DFT results

formula  system  method  conduction band minimum below the vacuum level [eV]
SnPtS4  two-dimensional crystal  DFT-PBEsol  4.89